First-principles data

formula; symmetry; system; functional; remark; result
Mg3NiO4; Pm-3m; -; MACE-MPA-0 (machine-learned potential); not the ground state; volume 9.6 Å³/atom
GaBP2; P-4m2; cadmium substituting for gallium, x_Cd = 12.5%; DFT (PBE); -; "lattice constant a 3.493 Å; lattice constant c 5.267 Å; mean distance from the doped site to its 4 nearest neighbours 2.442 Å; change in volume per atom 1.023 %"
BiSbTe3; P2/m; -; DFT (LDA); doubtful: it includes the strain energy of another functional's geometry; formation energy -0.15 eV/atom
LiGaS2; P3m1; -; DFT (LDA); doubtful: it includes the strain energy of another functional's geometry; formation energy -1.02 eV/atom
PtCu2(100) slab; C2/m; slab thickness = 15.8 Å; DFT (PBEsol); -; work function 5.02 eV
Ag4In2SnSb; Pmm2; neutral tin vacancy, relative to the pure elements, supercell of 32 atoms; MACE-MPA-0 (machine-learned potential); -; formation energy 0.15 eV
6R-TaS2; -; selenium substituting for sulfur (site 4 of 4), on 1 of 16 sublattice sites; optB88-vdW; doubtful: it includes the strain energy of another functional's geometry; substitution energy 0.70 eV
perovskite MgGeO3(001) slab; -; slab thickness = 9.9 Å; DFT (r2SCAN); -; "mean distance to the nearest neighbour 1.901 Å; distance between the film's outermost nuclei 9.137 Å; shortest distance between two atoms 1.772 Å"
RuO2; Pa-3; (110) surface, 3.4 Å film; DFT (PBEsol); -; surface energy 1.62 J/m2
MgCdSSe; P3m1; -; DFT (PBEsol); -; computed band gap 1.63 eV
Li2AgSn; F-43m; neutral Ag vacancy, 32-atom cell; SCAN; -; density of states within about 0.4 eV of the Fermi level 0.284 states/eV per atom
GeSi2N4; P21/m; neutral germanium antisite on the silicon site (site 1 of 2), 28 atoms per supercell; DFT (PBEsol); -; "mean outward shift of the defect site's first shell of neighbours 0.077 Å; largest shift of a host atom 0.090 Å"
B5N2P3(010) slab; Imm2; slab thickness = 22.2 Å; DFT (LDA); doubtful: it includes the strain energy of another functional's geometry; surface energy 2.15 J/m2
InGaAsSb(100) slab; Pmm2; slab thickness = 6.6 Å; DFT (LDA); -; ionization energy 4.76 eV
GaAlSb2; R3m; -; DFT (PBEsol); -; computed band gap 0.28 eV
Na2LiRh3O6; C2/m; (010) surface, 9.4 Å film; revPBE; -; work function 3.20 eV
CuZr2; I4/mmm; (110) surface, 11.3 Å film; DFT (PBEsol); -; work function 3.90 eV
Y2Hf2O7(010) slab; C2/m; slab thickness = 4.7 Å; DFT (LDA); -; ionization energy 5.14 eV
CoNi2Si6; Immm; -; DFT (r2SCAN); -; density of states within about 0.2 eV of the Fermi level 0.131 states/eV per atom
Bi2O2Se(101) slab; I4/mmm; slab thickness = 3.7 Å; DFT (PBEsol); -; "mean distance to the nearest neighbour 2.277 Å; distance between the film's outermost nuclei 1.965 Å; shortest distance between two atoms 2.114 Å"
ZrGeO4; P21/c; -; PBE0; -; computed band gap 5.43 eV
Pb2Be2MgS5(100) slab; C2/m; slab thickness = 12.9 Å; DFT (PBE); -; electron affinity 4.49 eV
TlSbTe2; R-3m; (11-20) surface, 11.2 Å film; WC; doubtful: it includes the strain energy of another functional's geometry; surface energy 0.40 J/m2
Au; -; (111) film, thickness ~12 Å, Pt replacing the outermost Au atoms; LDA+SOC; doubtful; density of states within about 0.2 eV of the Fermi level 0.627 states/eV per atom